Calculated properties

At the DD-PBE0 on HSE06 geometries level, interstitial Ta in beta-Si3N4 (space group P63/m) (charge 0, spin 1/2, about S6 symmetry, nucleus: Ta with 6 N at 2.44 Å and 6 Si at 2.76 Å, part of the defect and with the most spin) (remark: transition-metal guests' couplings missed their lab check; the orbital term is left out, and may be large; the isotropic part lacks core polarization) shows an axial ¹⁸¹Ta hyperfine coupling b (A∥ = a + 2b) of -1.48 MHz.